Computed values

crystal  symmetry  system  functional  remark  result
HfIrGa5  P4/mmm  neutral Ga-on-Ir antisite, 28-atom cell  DFT (PBEsol)  -  near-Fermi-level density of states (DOS, window half-width ≈ 0.4 eV) 0.341 states/eV per atom
SrLa3Rh8  R3m  neutral La vacancy (next to 4 La and 12 Rh), 36-atom cell  BEEF-vdW  -  near-Fermi-level density of states (DOS, window half-width ≈ 0.4 eV) 0.921 states/eV per atom
PtAu15  P-6m2, hexagonal  -  HSE06 hybrid DFT  -  near-Fermi-level density of states (DOS, window half-width ≈ 0.4 eV) 0.269 states/eV per atom
AlB2  P-3m1  Nb substituting for Al, 1 in 18  DFT (PBEsol)  -  near-Fermi-level density of states (DOS, window half-width ≈ 0.4 eV) 0.117 states/eV per atom
ordered Sn0.2Ge0.6Si0.2  R3m, rhombohedral  Sb(Sn) (site 1 of 2), site fraction 1/6  HSEsol  -  near-Fermi-level density of states (DOS, window half-width ≈ 0.4 eV) 0.178 states/eV per atom
LaScTiIr2  I-4m2  Zr substituting for Sc, 1 in 5  r2SCAN+SOC  doubtful: the average over energy may be far from the value at the Fermi level itself, and can even change the other way  near-Fermi-level density of states (DOS, window half-width ≈ 0.4 eV) 0.832 states/eV per atom
Co3Ag2Cu3  Cm, monoclinic  neutral Cu(Co) (next to 2 Ag, 4 Co and 6 Cu), periodic cell with 24 atoms  DFT (PBEsol)  -  near-Fermi-level density of states (DOS, window half-width ≈ 0.4 eV) 0.981 states/eV per atom; spin polarisation in the vicinity of the Fermi level -66.58 %; net μ_spin per cell 13.2 μ_B; largest atomic spin magnetic moment 1.691 μ_B
TaCu2Al  P4mm  -  r2SCAN+SOC  -  near-Fermi-level density of states (DOS, window half-width ≈ 0.4 eV) 0.365 states/eV per atom
Zr4InSiC2  P-6m2, hexagonal  neutral C(i), periodic cell with 32 atoms  r2SCAN meta-GGA  -  near-Fermi-level density of states (DOS, window half-width ≈ 0.4 eV) 0.328 states/eV per atom
LaPdGaAl  R3m, rhombohedral  Tl(Ga), site fraction 1/8  vdW-DF2  -  near-Fermi-level density of states (DOS, window half-width ≈ 0.4 eV) 0.717 states/eV per atom
TaNbWMo  Cmm2, orthorhombic  -  optB88-vdW  -  near-Fermi-level density of states (DOS, window half-width ≈ 0.4 eV) 0.691 states/eV per atom
Hf3Pd4Ge2Si2  C2/m, monoclinic  Zr(Hf) (13-fold site), site fraction 1/9  r2SCAN meta-GGA  -  near-Fermi-level density of states (DOS, window half-width ≈ 0.4 eV) 0.299 states/eV per atom
V5Mo4  I4/mmm, tetragonal  neutral N(i), periodic cell with 27 atoms  DFT-LDA  -  near-Fermi-level density of states (DOS, window half-width ≈ 0.4 eV) 0.776 states/eV per atom
HfSnS3Te  Cm, monoclinic  neutral S(Te) (next to 3 Hf), periodic cell with 24 atoms  rev-vdW-DF2  -  near-Fermi-level density of states (DOS, window half-width ≈ 0.4 eV) 0.092 states/eV per atom
Hf6HgBiPb  P-6, hexagonal  -  HISS  -  near-Fermi-level density of states (DOS, window half-width ≈ 0.4 eV) 0.440 states/eV per atom
CaHfPd6  P4/mmm, tetragonal  -  r2SCAN+SOC  -  near-Fermi-level density of states (DOS, window half-width ≈ 0.4 eV) 0.527 states/eV per atom